O vacancy with added H near the interface of SiO2 on the polar faces of 4H-SiC, depth 0.9 Å in a-SiO<sub>2</sub> from interface 1, on Si-face 4H-SiC (0001) / HSE06 (remark: one site in one model; the passivant doesn't stay bonded at the defect; this method missed its lab check) / transition level above valence band of 4H-SiC (+1/0) 1.69 eV / transition level above valence band of 4H-SiC (0/-1) 2.56 eV